1. A15 V₃Sb (space group #223), Sn_Sb, site fraction 1/8: optB88-vdW (remark: doubtful: it includes the strain energy of another functional's geometry) ΔE_sub 0.57 eV
2. In₄NPAs₂ (space group #25), Sb_P, site fraction 1/4: MS-PBEl (remark: doubtful: it includes the strain energy of another functional's geometry) ΔE_sub 0.35 eV
3. CdCu₂SiSe₄ (space group #121), S_Se, site fraction 1/16: PBEsol ΔE_sub -0.32 eV
4. Cu₉Ca₂Sr (space group #12), Fe_Cu (site 2 of 3), site fraction 1/27: SevenNet-0 (machine-learned potential) ΔE_sub 1.17 eV
5. Tl2ReBr6 (space group C2/m), Te substituting for Br (site 1 of 2), 1 in 24: rVV10 (remark: not the ground state; doubtful: the cell isn't fully relaxed) ΔE_sub 1.78 eV
6. MgCd4Hg3S8 (space group P3m1), Al substituting for Hg (site 3 of 3), 1 in 9: PBEsol ΔE_sub -1.53 eV
7. Ga3Al4PAs6 (space group Cm), Ge substituting for Ga (next to 2 As and 2 P), 1 in 6: r2SCAN+D3(BJ) (remark: doubtful: it includes the strain energy of another functional's geometry) ΔE_sub 1.74 eV
8. M-NbYO₄, In_Y, site fraction 1/4: optB88-vdW (remark: doubtful: it includes the strain energy of another functional's geometry) ΔE_sub 6.52 eV